Calculations on the reaction O-H* + Hf(MeCp)2Me(OMe) → O-Hf(MeCp)2Me* + MeOH (Hf(MeCp)2Me(OMe) = methoxo(methyl)bis(methylcyclopentadienyl)hafnium) on amorphous Si2N2O slab bearing NH2 (1.7 nm⁻²), OH (3.4 nm⁻²) and NH (3.4 nm⁻²) (lateral cell area: 1.18 nm²) with optB88-vdW//r2SCAN+rVV10 (remark: not checked against measurements; its edge-sharing tetrahedra may be unusually reactive; one patch of a glass that a learned potential made; the slab has a lower form) yield a reaction energy (from the separated reactants to the adsorbed products) of -0.91 eV, a reaction energy (from the separated reactants to the separated products) of -0.75 eV and a desorption energy of the gaseous product of 0.15 eV.
Calculations on the reaction [C4H7O]* + MoO2Cl2 → Cl* + [C4H7O]MoO2Cl* at a full inhibitor layer of butanal (bound by butanal → C4H7O* + ½ H2; 3.8 per nm²) on clean Ru(0001) surface (lateral cell area: 1.57 nm²) with optB88-vdW//r2SCAN+rVV10 (remark: not checked against measurements) yield a reaction energy (from the separated reactants to the adsorbed products) of -1.92 eV.
Calculations on the reaction [O]* + MoF6 → F* + [O]MoF5* at a full inhibitor layer of acetic acid (bound by AcOH → C2H3O* + O* + ½ H2; 3.9 per nm²) on clean Mo(110) surface (lateral cell area: 1.54 nm²) with r2SCAN+rVV10 (remark: not checked against measurements; other bonds change too; what leaves is a radical) yield a reaction energy (from the separated reactants to the separated products) of 3.68 eV.
Calculations on the reaction AlHMe2 → AlC2H6* + H* (AlHMe2 = hydridodimethylaluminium) on amorphous SiO2 surface bearing 4.1 OH groups per nm² (lateral cell area: 1.45 nm²) with r2SCAN+rVV10 (remark: not checked against measurements; one patch of a glass that a learned potential made; the slab has a lower form) yield a reaction energy (from the separated reactants to the adsorbed products) of -2.22 eV.